Q: What does r2SCAN+rVV10 give for La2SiO5(10-1) [P2_1/c] covered by Co2MnSi(211) [Fm-3m]?
A: The shortest distance across is 1.82 Å and the interface dipole is 1.35 eV.

Task: estimate the r2SCAN+rVV10 result for C2/c SrGeO3(11-1) on P63mc InN(10-10).
Answer: work of separation 1.02 J/m², shortest distance across 1.90 Å and interface dipole -0.39 eV

Task: estimate the r2SCAN+rVV10 result for NiF2(101) [P4_2/mnm] covered by DyCl3(021) [Cmcm].
Answer: work of separation 0.45 J/m², shortest distance across 2.25 Å and interface dipole -0.44 eV

Q: What does r2SCAN+rVV10 with HSE06 band edges give for WS2(0001) [P6_3/mmc] on top of GeTe(111) [Fm-3m]?
A: The valence offset (film less substrate) is -1.04 eV and the conduction offset (film less substrate) is 0.18 eV.

Task: estimate the r2SCAN with HSE06 band edges result for a La gate on a-Al2O3 (remark: a learned potential made the glass; doubtful).
Answer: hole barrier 4.90 eV

Task: estimate the r2SCAN+rVV10 result for Ge2Sb2Te5(0001) [P-3m1] covered by YMg(110) [Pm-3m] (remark: this method failed a lab check: work of separation).
Answer: work of separation 1.64 J/m²

Task: estimate the r2SCAN+rVV10 with HSE06 band edges result for Mg4Ta2O9(0001) [P-3c1] with a CoSi2(111) [Fm-3m] overlayer (remark: this method failed a lab check: a barrier's change between two metals on one substrate).
Answer: electron barrier 3.81 eV and hole barrier 2.08 eV

Task: estimate the r2SCAN+rVV10 result for KAgO(110) [I4/mmm] covered by SrSiO3(11-1) [C2/c].
Answer: work of separation 0.46 J/m², shortest distance across 2.45 Å and interface dipole 1.11 eV